Relaxed structures from a DFT study of Si on Hf's site near the interface of amorphous HfO2 on amorphous InGaZn4O7

They can include metastable forms and reference structures, such as a clean host or a free molecule. Learned potentials proposed many of the starting structures, and made any amorphous part.

A periodic cell (Ga11Hf39In11O157SiZn44), relaxed in r2SCAN:
263
Lattice="11 0 0 0 11 0 0 0 26.5684" pbc="T T T"
O 4.369 8.537 0.171
O 10.95 7.083 0.535
O 2.941 6.421 0.648
In 1.439 2.475 0.842
O 9.714 9.464 0.811
O 6.742 8.921 0.959
Zn 0.16 10.745 1.038
Zn 7.342 7.071 1.127
O 6.175 5.517 1.301
Zn 5.905 1.742 1.443
O 1.27 4.441 1.478
Zn 2.844 8.321 1.476
O 1.849 9.921 1.49
O 5.14 10.939 1.531
In 7.991 10.455 1.593
O 10.839 1.538 1.994
Zn 4.438 6.005 1.973
Zn 3.297 0.026 2.18
Zn 10.174 7.909 2.17
O 7.811 1.413 2.258
O 2.603 1.833 2.468
O 5.374 3.223 2.524
Zn 5.528 9.112 2.578
O 8.876 4.119 2.678
Zn 6.897 4.347 2.715
Ga 9.289 2.356 2.755
O 8.431 7.263 2.762
O 4.209 7.782 2.88
Zn 1.465 5.187 3.206
O 3.449 5.405 3.583
O 0.119 6.54 3.627
O 7.03 9.975 3.59
Zn 0.969 1.849 3.719
In 3.722 3.215 3.713
O 10.251 9.204 3.877
O 3.976 10.61 4.033
In 9.02 5.738 4.117
Zn 5.774 0.279 4.388
O 1.704 3.535 4.408
O 9.963 1.905 4.488
Zn 8.223 8.774 4.519
O 7.06 4.939 4.608
Ga 3.575 7.028 4.627
O 2.184 8.403 4.556
Ga 0.404 7.992 4.746
Zn 10.154 10.968 4.699
O 5.024 2.117 5.017
O 1.236 0.321 5.126
Ga 2.721 10.067 5.197
Zn 6.367 3.419 5.5
O 8.297 7.24 5.658
O 5.045 7.429 5.66
O 10.048 5.012 5.85
Zn 1.048 4.724 5.869
Zn 9.56 3.115 6.092
Zn 6.527 6.221 6.12
O 8.88 10.42 6.061
O 2.385 6.135 6.153
O 5.997 10.916 6.374
O 0.11 8.009 6.561
Ga 1.143 1.39 6.679
O 7.773 2.468 6.67
Zn 5.349 9.03 6.706
Zn 4.645 1.372 6.754
Ga 7.694 0.567 6.901
O 0.46 3.062 6.898
O 5.34 4.573 6.86
O 3.271 9.534 6.911
In 9.47 6.633 7.325
Zn 10.217 9.65 7.344
O 2.826 1.166 7.385
Zn 3.699 5.391 7.435
Zn 1.981 7.78 7.523
O 0.015 0.408 7.766
O 7.622 5.623 7.96
O 6.351 8.399 8.242
O 5.171 2.113 8.477
In 6.509 3.781 8.451
Ga 2.675 10.55 8.512
O 7.752 0.381 8.716
Zn 0.669 4.011 8.667
O 10.745 5.719 8.737
O 3.457 6.997 8.682
O 9.398 8.499 8.719
O 2.622 4.263 8.879
O 1.418 9.218 8.855
Zn 3.3 2.468 9.247
Zn 4.628 8.415 9.385
Ga 0.24 1.014 9.516
Zn 5.785 0.667 9.556
O 4.22 10.344 9.625
In 6.821 6.561 9.661
In 7.725 9.482 9.747
O 2.06 0.883 9.843
O 10.747 2.729 9.773
O 5.329 5.08 10.033
In 10.875 9.032 10.283
O 7.247 3.243 10.363
In 3.299 5.711 10.393
Zn 8.275 1.518 10.493
Ga 10.321 6.033 10.488
O 10.118 0.027 10.572
O 6.198 8.283 10.691
O 8.489 6.123 10.884
O 6.913 0.159 11.04
O 4.054 2.243 11.089
O 0.56 7.267 11.115
Zn 5.554 3.544 11.431
O 3.733 7.49 11.53
O 8.949 8.862 11.465
In 3.442 0.109 11.562
Zn 10.882 2.843 11.707
Zn 8.475 4.299 11.726
O 10.565 4.752 11.775
O 1.685 10.034 12.032
O 9.039 2.349 12.122
O 2.45 4.814 12.108
Zn 2.063 8.17 12.165
Ga 5.306 8.103 12.317
Zn 2.72 2.795 12.432
Zn 9.463 10.503 12.386
Zn 8.281 7.452 12.675
O 4.958 9.872 12.779
Zn 6.466 0.166 12.901
O 6.42 6.793 12.859
O 0.982 1.957 12.978
Zn 0.774 5.629 13.027
O 5.053 4.121 13.263
O 3.715 1.024 13.49
O 8.336 0.345 13.716
O 6.451 1.976 13.721
O 8.101 4.304 13.712
Zn 1.064 10.816 13.74
Ga 8.31 2.313 13.843
Zn 3.416 5.062 13.817
O 1.638 7.274 13.821
Zn 6.421 5.281 14.007
O 9.504 6.71 14.047
O 10.319 9.771 14.02
O 7.446 8.735 14.352
O 2.828 3.216 14.461
Zn 10.871 7.99 14.472
O 0.204 4.595 14.633
Zn 4.151 10.399 14.627
Hf 4.756 2.377 14.691
Hf 0.885 2.697 14.941
O 4.799 8.275 15.019
O 2.333 9.771 15.031
Hf 9.355 5.096 15.248
O 9.627 2.631 15.278
Hf 8.576 10.125 15.338
O 0.722 0.771 15.531
O 3.035 5.786 15.543
Si 6.382 8.075 15.453
Hf 2.752 7.78 15.572
O 6.842 6.49 15.672
O 4.956 0.712 15.991
O 4.986 3.887 16.084
O 7.758 0.737 16.348
O 0.792 7.928 16.282
O 7.895 4.104 16.428
O 6.752 9.234 16.608
O 9.947 9.562 16.653
O 1.694 3.237 16.783
Hf 1.167 10.254 16.833
O 9.714 6.058 17.045
Hf 3.241 4.549 17.145
Hf 8.782 2.296 17.219
Hf 6.353 5.112 17.346
O 4.963 6.645 17.316
O 2.856 8.792 17.373
Hf 6.078 0.016 17.547
Hf 10.391 7.75 17.754
O 1.995 0.642 17.951
O 10.22 0.975 18.082
O 10.232 3.513 18.194
O 2.666 6.081 18.343
Hf 0.926 2.211 18.445
O 4.835 4.267 18.513
Hf 4.036 7.737 18.602
O 7.655 3.123 18.72
O 0.336 9.498 18.717
O 4.965 9.755 18.728
O 7.509 5.944 18.809
O 8.806 8.568 18.838
O 7.628 0.34 18.89
O 5.222 1.446 19.106
O 2.32 3.671 19.194
Hf 9.029 4.711 19.361
O 0.431 7.015 19.417
Hf 9.462 10.539 19.454
O 5.622 7.428 19.919
Hf 4.224 3.147 20.056
Hf 1.765 5.501 20.128
Hf 7.666 7.692 20.252
Hf 4.446 10.867 20.349
Hf 1.121 8.739 20.427
O 2.497 10.232 20.417
O 0.781 1.886 20.466
Hf 7.259 1.904 20.46
O 2.904 7.505 20.487
O 10.871 4.6 20.646
O 9.136 1.168 20.735
O 8.95 6.342 20.89
O 8.532 3.667 20.996
O 3.448 1.518 21.124
O 5.886 3.361 21.104
O 10.946 10.313 21.069
O 3.525 4.883 21.16
O 8.47 9.472 21.159
O 6.205 0.345 21.31
Hf 10.258 2.652 21.572
Hf 4.756 7.375 21.748
Hf 1.706 0.582 21.808
O 4.666 9.433 21.862
O 10.941 7.927 22.076
O 6.744 8.019 22.198
O 1.377 5.892 22.27
Hf 10.163 5.825 22.454
O 5.788 5.841 22.641
O 7.531 2.198 22.745
Hf 9.826 9.756 22.774
Hf 6.454 10.043 22.82
O 10.935 1.138 22.893
O 1.771 3.224 22.938
O 1.778 9.61 22.91
Hf 6.62 3.994 22.953
Hf 3.01 4.65 23.138
O 10.336 3.874 23.211
O 3.516 7.149 23.335
O 8.29 5.417 23.444
Hf 1.491 7.631 23.495
O 4.659 3.446 23.636
O 8.252 10.751 23.569
O 2.406 0.928 23.75
O 8.852 8.156 23.753
Hf 7.107 7.017 24.096
O 5.685 0.451 24.222
Hf 0.59 2.406 24.479
O 10.932 6.62 24.489
O 5.939 8.763 24.533
O 10.852 9.543 24.624
Hf 7.755 1.422 24.678
Hf 4.081 1.839 24.853
Zn 9.189 4.053 24.931
O 2.438 5.612 24.861
O 9.572 1.988 25.029
O 7.261 3.532 24.977
Hf 1.871 10.369 24.964
O 5.588 6.029 25.243
O 2.176 8.36 25.272
Hf 3.915 7.099 25.477
O 2.432 2.833 25.595
Hf 9.846 8.053 25.634
O 0.011 4 25.767
O 3.65 10.978 25.779
O 8.169 6.989 25.911
O 0.828 0.805 26.004
Hf 5.521 10.098 26.126
O 7.268 0.274 26.306
O 5.205 2.514 26.327
Zn 5.952 4.346 26.268
Hf 1.089 5.598 26.415

A periodic cell (Ga11Hf39In11O157SiZn44, charge -1, net moment 1 μB), relaxed in r2SCAN:
263
Lattice="11 0 0 0 11 0 0 0 26.5684" pbc="T T T"
O 4.379 8.552 0.079
O 2.933 6.425 0.608
O 10.928 7.107 0.551
In 1.388 2.549 0.815
O 9.687 9.485 0.833
O 6.721 8.945 0.957
Zn 0.08 10.817 1.04
Zn 7.318 7.098 1.137
O 1.875 10.001 1.124
O 6.138 5.557 1.28
Zn 5.87 1.773 1.431
Zn 2.843 8.374 1.385
O 1.238 4.504 1.459
O 5.13 10.963 1.493
In 7.961 10.473 1.634
O 10.779 1.591 1.977
Zn 4.405 6.038 1.965
Zn 3.267 0.082 2.079
Zn 10.116 7.922 2.193
O 7.744 1.445 2.277
O 2.544 1.866 2.429
O 5.289 3.281 2.446
Zn 5.491 9.156 2.591
O 8.811 4.158 2.691
Zn 6.833 4.373 2.706
Ga 9.225 2.397 2.764
O 8.376 7.288 2.776
O 4.137 7.844 2.811
Zn 1.397 5.246 3.193
O 3.393 5.473 3.564
O 0.049 6.578 3.633
O 6.978 10.008 3.601
Zn 0.915 1.911 3.702
In 3.654 3.283 3.674
O 10.196 9.242 3.884
O 3.927 10.662 3.953
In 8.945 5.782 4.149
Zn 5.723 0.41 4.305
O 1.634 3.606 4.377
O 9.914 1.949 4.485
O 2.114 8.463 4.495
O 6.965 5.014 4.575
Ga 3.503 7.097 4.593
Zn 8.169 8.859 4.629
Zn 10.123 0.015 4.697
Ga 0.343 8.026 4.759
O 4.956 2.242 4.983
O 1.207 0.384 5.088
Ga 2.677 10.124 5.14
Zn 6.333 3.497 5.524
O 4.987 7.567 5.573
O 8.193 7.265 5.721
Zn 0.991 4.792 5.865
O 9.979 5.07 5.888
O 8.836 10.451 6.049
Zn 9.539 3.157 6.095
Zn 6.413 6.324 6.063
O 2.363 6.19 6.156
O 5.977 0.101 6.27
Zn 5.315 9.222 6.527
O 0.054 8.011 6.565
Ga 1.138 1.429 6.661
Zn 4.611 1.496 6.732
O 7.744 2.558 6.676
Ga 7.672 0.642 6.886
O 0.441 3.1 6.876
O 5.37 4.71 6.887
O 3.225 9.591 6.851
Zn 10.197 9.669 7.318
O 2.815 1.215 7.386
In 9.367 6.647 7.419
Zn 3.659 5.403 7.453
Zn 1.948 7.79 7.518
O 0.008 0.421 7.725
O 6.34 8.85 8.081
O 7.593 5.722 8.286
O 5.183 2.168 8.48
In 6.528 3.839 8.476
Ga 2.67 10.558 8.489
O 7.794 0.466 8.7
Zn 0.656 3.989 8.657
O 3.454 7.008 8.71
O 9.391 8.52 8.701
O 10.75 5.709 8.759
O 1.403 9.224 8.827
O 2.608 4.269 8.889
Zn 4.747 8.399 9.099
Zn 3.301 2.473 9.265
Zn 5.779 0.608 9.446
Ga 0.232 0.98 9.484
O 4.208 10.325 9.594
In 7.69 9.463 9.662
O 2.05 0.877 9.835
O 10.725 2.695 9.762
O 5.252 4.967 10.139
In 6.865 6.3 10.202
In 10.864 8.976 10.256
O 7.287 3.302 10.433
In 3.271 5.712 10.425
Zn 8.244 1.532 10.458
Ga 10.459 5.944 10.542
O 6.118 8.206 10.541
O 10.162 10.974 10.567
O 6.893 0.14 10.987
O 4.051 2.183 11.106
O 8.691 6.069 11.112
O 0.636 7.25 11.111
O 8.908 8.837 11.438
In 3.472 0.065 11.531
Zn 5.553 3.438 11.471
Zn 10.932 2.722 11.687
Zn 8.617 4.205 11.806
O 10.714 4.647 11.817
O 3.736 7.283 11.803
O 9.079 2.255 12.146
O 2.482 4.728 12.141
O 1.738 9.992 12.051
Zn 2.084 8.137 12.217
Ga 5.331 8.071 12.247
Zn 9.457 10.479 12.345
Zn 2.726 2.734 12.45
O 6.521 6.709 12.628
Zn 8.402 7.456 12.746
O 4.999 9.816 12.756
Zn 6.475 0.145 12.852
O 0.999 1.872 13.008
Zn 0.858 5.53 13.111
O 5.118 4.086 13.32
O 3.765 0.967 13.497
O 8.329 0.268 13.705
O 6.48 1.932 13.727
Zn 1.07 10.76 13.734
O 8.177 4.244 13.766
Zn 3.485 5.035 13.803
Ga 8.341 2.237 13.876
Zn 6.511 5.28 13.933
O 1.613 7.218 13.87
O 10.314 9.714 13.991
O 9.504 6.681 14.191
O 7.426 8.648 14.347
O 2.85 3.162 14.474
Zn 10.893 7.964 14.526
Zn 4.161 10.335 14.602
Hf 4.779 2.33 14.698
O 0.22 4.531 14.707
Hf 0.904 2.625 14.958
O 4.801 8.221 15.01
O 2.341 9.703 15.032
O 9.64 2.538 15.323
Hf 9.382 5.032 15.328
Hf 8.575 10.049 15.316
O 0.752 0.703 15.544
O 3.077 5.73 15.543
Si 6.37 8.015 15.475
O 6.825 6.419 15.626
Hf 2.764 7.72 15.588
O 4.968 0.654 15.998
O 4.986 3.8 16.14
O 7.764 0.662 16.316
O 0.82 7.852 16.341
O 7.912 4.051 16.457
O 6.759 9.176 16.614
O 9.961 9.482 16.621
O 1.711 3.173 16.792
Hf 1.202 10.206 16.851
Hf 3.248 4.489 17.145
O 9.733 5.968 17.198
Hf 8.771 2.199 17.265
O 5.017 6.65 17.314
Hf 6.355 5.061 17.357
O 2.888 8.777 17.376
Hf 6.088 10.986 17.542
Hf 10.401 7.728 17.786
O 2.028 0.594 17.964
O 10.254 0.902 18.075
O 10.238 3.424 18.196
O 2.694 6.06 18.326
Hf 0.945 2.159 18.454
O 4.835 4.277 18.541
Hf 4.063 7.715 18.603
O 7.646 3.136 18.719
O 0.342 9.475 18.73
O 4.995 9.737 18.745
O 7.672 0.419 18.841
O 7.496 5.934 18.806
O 8.812 8.585 18.862
O 5.208 1.437 19.097
O 2.337 3.644 19.181
Hf 9.06 4.717 19.293
O 0.467 7.015 19.437
Hf 9.475 10.535 19.486
O 5.632 7.412 19.925
Hf 4.233 3.125 20.065
Hf 1.79 5.49 20.113
Hf 7.67 7.676 20.253
Hf 1.139 8.733 20.448
Hf 4.466 10.865 20.364
O 0.812 1.85 20.466
Hf 7.288 1.94 20.47
O 2.928 7.492 20.488
O 2.515 10.223 20.453
O 10.911 4.594 20.609
O 9.159 1.18 20.731
O 8.989 6.341 20.841
O 8.586 3.676 20.958
O 5.902 3.386 21.092
O 10.949 10.303 21.07
O 3.477 1.504 21.173
O 3.512 4.846 21.17
O 8.44 9.508 21.198
O 6.241 0.36 21.285
Hf 10.295 2.665 21.551
Hf 4.765 7.39 21.758
Hf 1.724 0.568 21.858
O 4.723 9.442 21.863
O 10.935 7.926 22.086
O 6.776 7.991 22.177
O 1.384 5.887 22.265
Hf 10.172 5.825 22.423
O 5.778 5.852 22.636
O 7.538 2.241 22.731
Hf 9.883 9.798 22.819
Hf 6.57 10.03 22.763
O 10.918 1.116 22.887
O 1.745 3.154 22.874
O 1.745 9.606 22.941
Hf 6.602 4.019 22.957
Hf 2.959 4.597 23.126
O 10.348 3.885 23.192
O 3.525 7.211 23.344
O 8.306 5.45 23.408
Hf 1.493 7.632 23.505
O 4.648 3.449 23.608
O 8.305 10.814 23.564
O 2.359 0.896 23.817
O 8.849 8.219 23.778
Hf 7.13 7.034 24.104
O 5.731 0.465 24.187
Hf 0.579 2.379 24.473
O 10.915 6.634 24.496
O 6.029 8.801 24.494
Hf 7.736 1.451 24.676
O 10.843 9.592 24.683
Hf 4.088 1.834 24.827
O 2.415 5.617 24.813
Zn 9.205 4.07 24.911
O 9.564 2.018 25.018
O 7.27 3.576 24.965
Hf 1.877 10.357 25.125
O 5.598 6.038 25.22
O 2.123 8.316 25.304
Hf 3.913 7.077 25.452
O 2.446 2.854 25.559
Hf 9.835 8.083 25.657
O 3.706 -0.001 25.761
O 0.031 4.008 25.751
O 8.167 6.997 25.919
O 0.796 0.866 26.015
Hf 5.57 10.109 26.085
O 7.304 0.284 26.303
O 5.236 2.516 26.275
Zn 5.955 4.361 26.274
Hf 1.072 5.646 26.387

A periodic cell (Ga11Hf39In11O157SiZn44), relaxed in r2SCAN:
263
Lattice="11 0 0 0 11 0 0 0 26.5684" pbc="T T T"
O 4.391 8.555 0.14
O 10.915 7.119 0.575
In 1.488 2.56 0.736
O 2.901 6.465 0.657
O 9.703 9.508 0.895
O 6.744 8.951 0.955
Zn 0.128 10.817 1.036
Zn 7.327 7.094 1.136
O 6.147 5.538 1.301
Zn 5.873 1.769 1.433
O 1.276 4.481 1.418
O 1.849 9.957 1.362
Zn 2.84 8.35 1.459
O 5.159 10.955 1.515
In 7.969 10.496 1.61
O 10.853 1.608 1.957
Zn 4.41 6.027 1.973
Zn 3.296 0.054 2.096
Zn 10.14 7.949 2.201
O 7.794 1.452 2.254
O 2.619 1.872 2.371
O 5.396 3.233 2.557
Zn 5.512 9.134 2.56
Ga 9.29 2.376 2.729
O 8.879 4.141 2.659
Zn 6.907 4.367 2.699
O 8.401 7.267 2.787
O 4.199 7.799 2.888
Zn 1.469 5.185 3.168
Zn 0.974 1.842 3.642
O 3.449 5.403 3.579
O 0.111 6.512 3.641
O 7.02 9.974 3.599
In 3.721 3.203 3.699
O 10.249 9.178 3.911
O 3.948 10.609 3.971
In 9.013 5.734 4.117
Zn 5.746 0.224 4.416
O 1.7 3.515 4.367
O 9.945 1.886 4.464
Zn 8.201 8.761 4.533
O 7.063 4.903 4.613
Ga 3.567 7.019 4.642
O 2.172 8.388 4.562
Zn 10.144 10.958 4.698
Ga 0.397 7.957 4.765
O 5.019 2.061 5.005
O 1.244 0.319 5.061
Ga 2.725 10.059 5.163
Zn 6.363 3.365 5.47
O 8.247 7.226 5.682
O 5.024 7.406 5.734
Zn 1.01 4.7 5.827
O 10.011 4.984 5.845
Zn 9.537 3.078 6.066
O 2.36 6.099 6.105
Zn 6.496 6.155 6.101
O 8.866 10.384 6.052
O 5.977 10.829 6.424
Ga 1.143 1.376 6.615
O 0.08 7.961 6.577
Zn 4.649 1.341 6.749
O 7.755 2.421 6.678
O 5.317 4.499 6.836
Ga 7.681 0.514 6.909
O 0.443 3.035 6.858
Zn 5.296 8.958 6.877
O 3.276 9.533 6.885
O 2.82 1.158 7.341
In 9.422 6.599 7.338
Zn 3.675 5.338 7.381
Zn 10.18 9.611 7.361
Zn 1.936 7.734 7.506
O 0.013 0.382 7.694
O 7.544 5.627 7.976
In 6.514 3.736 8.44
O 5.189 2.062 8.478
Ga 2.661 10.546 8.466
Zn 0.634 3.953 8.635
O 3.389 6.921 8.611
O 6.175 8.383 8.626
O 7.747 0.286 8.718
O 10.634 5.601 8.718
O 9.351 8.454 8.733
O 2.584 4.206 8.833
O 1.414 9.211 8.801
Zn 3.307 2.441 9.217
Ga 0.227 0.996 9.438
Zn 5.793 0.547 9.475
Zn 4.406 8.351 9.574
O 4.188 10.323 9.612
In 6.745 6.493 9.721
O 2.045 0.881 9.793
O 10.716 2.691 9.77
In 7.731 9.38 9.888
O 5.284 4.989 9.998
In 3.233 5.654 10.332
In 10.932 9.019 10.283
Zn 8.257 1.416 10.435
O 7.312 3.188 10.374
O 10.123 0.005 10.49
Ga 10.304 5.948 10.481
O 8.47 6.027 10.928
O 0.625 7.165 10.904
O 6.863 0.026 11.011
O 4.045 2.242 11.065
O 3.818 7.56 11.285
O 6.513 7.877 11.276
Zn 5.588 3.474 11.39
In 3.413 0.116 11.517
O 9.117 8.893 11.503
Zn 10.878 2.704 11.712
Zn 8.502 4.175 11.783
O 10.53 4.628 11.759
O 1.701 9.95 11.929
Zn 2.096 8.059 12.032
O 2.464 4.856 12.117
O 9.084 2.03 12.157
Zn 2.727 2.878 12.388
Zn 9.497 10.634 12.369
Zn 8.228 7.457 12.476
Ga 5.201 8.04 12.652
O 4.835 9.872 12.848
Zn 6.427 10.98 12.883
O 1.049 1.988 13.018
Zn 0.701 5.459 13.047
O 5.176 4.24 13.149
O 3.604 1.073 13.441
O 6.429 1.899 13.544
O 1.363 7.205 13.599
O 8.138 0.008 13.748
Zn 1.284 10.946 13.671
Ga 8.284 2.117 13.835
O 8.213 4.102 13.785
Zn 3.598 5.289 13.776
O 6.793 8.067 13.837
O 9.462 6.709 13.86
O 4.164 7.201 13.969
O 10.539 10.025 13.971
Zn 10.707 8.124 14.238
O 2.964 3.378 14.41
Zn 6.481 4.848 14.404
Hf 4.795 2.398 14.575
Zn 4.137 10.543 14.621
O 0.043 4.412 14.694
O 2.444 9.734 14.897
Hf 1.164 2.757 15.047
Hf 2.579 7.619 15.234
O 9.512 1.847 15.295
Hf 9.327 5.291 15.278
Si 7.106 7.858 15.42
Hf 9.14 10.55 15.476
O 1.097 0.848 15.605
O 7.245 6.221 15.635
O 2.765 5.715 15.739
O 8.523 8.614 15.776
O 4.913 0.831 15.944
O 5.508 3.78 15.866
O 0.682 7.959 16.025
O 6.021 8.53 16.431
O 8.196 4.041 16.486
O 7.738 0.533 16.599
Hf 1.522 10.204 16.829
O 1.864 3.26 16.901
O 10.45 9.993 16.897
O 3.127 8.603 17.016
O 9.807 6.094 17.109
Hf 8.848 2.28 17.233
O 5.006 6.114 17.255
Hf 6.465 4.682 17.509
Hf 3.198 4.837 17.48
Hf 10.443 7.924 17.628
Hf 5.994 0.625 17.701
Hf 4.775 7.991 17.895
O 2.017 0.619 18.117
O 10.337 3.568 18.066
O 7.061 2.588 18.214
O 10.113 1.083 18.353
Hf 0.935 2.224 18.517
O 4.765 3.991 18.514
O 0.943 9.022 18.552
O 4.987 10.037 18.603
O 2.749 6.252 18.737
O 7.628 5.828 18.8
O 8.913 8.603 18.903
O 7.426 0.201 19.137
Hf 9.544 5.136 19.173
O 5.083 1.529 19.313
O 0.111 6.691 19.329
O 2.229 3.753 19.36
Hf 9.271 10.612 19.563
O 5.607 7.517 19.777
Hf 4.114 3.187 20.242
O 8.646 3.503 20.238
Hf 7.667 7.658 20.275
Hf 7.179 1.944 20.425
Hf 1.699 5.537 20.35
Hf 4.391 10.857 20.412
O 0.604 1.899 20.507
Hf 1.125 8.747 20.463
O 2.453 10.244 20.59
O 10.834 4.615 20.802
O 8.958 1.056 20.921
O 8.88 6.32 21.014
O 10.843 10.249 20.955
O 5.894 3.432 21.123
O 2.546 7.439 21.12
O 3.372 1.535 21.186
O 8.317 9.464 21.26
O 3.467 4.857 21.399
O 6.091 0.48 21.465
Hf 10.013 2.703 21.545
Hf 4.675 7.27 21.661
O 4.745 9.355 21.747
Hf 1.598 0.685 21.864
O 10.941 7.836 22.063
O 6.704 7.912 22.159
O 1.292 5.684 22.506
O 7.79 2.494 22.638
O 5.766 5.821 22.606
Hf 10.098 5.884 22.602
Hf 6.589 9.956 22.677
O 1.552 2.949 22.768
Hf 9.935 9.79 22.841
O 10.8 1.007 22.955
Hf 6.48 4.016 23.033
O 1.447 9.641 22.975
O 10.206 3.847 23.233
Hf 2.759 4.348 23.317
O 3.709 7.389 23.438
Hf 1.639 7.571 23.375
O 8.277 10.792 23.535
O 4.573 3.358 23.594
O 8.235 5.405 23.562
O 8.888 8.146 23.734
O 2.45 0.812 23.758
Hf 7.086 7.047 24.107
O 5.712 0.552 24.237
Hf 0.408 2.374 24.466
O 10.967 6.699 24.531
O 6.094 8.874 24.502
Hf 7.726 1.397 24.636
Hf 4.077 1.739 24.841
O 2.451 5.683 24.834
O 10.704 9.721 24.807
O 7.121 3.454 25.01
Zn 9.078 4.058 24.97
Hf 1.797 10.34 25.008
O 9.493 2.018 25.155
O 5.594 6.025 25.23
O 2.118 8.346 25.234
O 2.359 2.983 25.291
Hf 3.919 7.105 25.485
O 10.965 4.068 25.731
Hf 9.84 8.092 25.658
O 3.643 10.949 25.799
O 8.148 7.048 25.925
O 0.86 0.912 26.025
Hf 5.553 10.117 26.098
O 7.276 0.325 26.304
Zn 5.858 4.329 26.307
O 4.979 2.566 26.404
Hf 1.047 5.678 26.369
